| Formula | System | Theory | Remark | Result |
|---|---|---|---|---|
| methylated a-SiO2 (SiOCH model) with 2.8 Si-CH3 and 1.4 OH per nm² | reaction Ru(tmm)(CO)3 → Ru(tmm)(CO)2* + CO (Ru(tmm)(CO)3 = tricarbonyl(trimethylenemethane)ruthenium) at a full inhibitor layer of 1,3-dimethylimidazol-2-ylidene (bound by IMe + H* → C5H9N2*; 0.7 per nm²), in-plane cell area 1.45 nm², pressure of the gas 10 Pa | transition-state theory on optB88-vdW//r2SCAN+rVV10 | not checked against measurements; an unconfirmed saddle; one patch of a glass that a learned potential made; the slab may have a lower form; with estimated vibrations | Arrhenius activation energy of the reaction from the adsorbed state (250 °C) 1.55 eV; log10 of the rate constant of the reaction from the adsorbed state in s⁻¹ (250 °C) -1.9; log10 of the reverse rate constant in s⁻¹ (250 °C) 9.1; log10 of the reaction probability per collision (250 °C) -13.9 |
| amorphous InGaZnO4 of low density (5.24 g/cm³) | O atom (bonded to 2 In and 2 Zn at 1.92 to 2.17 Å), defect-free, quenched sample 6 | r2SCAN with semicore states | such values missed their lab check; a learned potential made the glass | quadrupole coupling C_Q of ¹⁷O 3.31 MHz |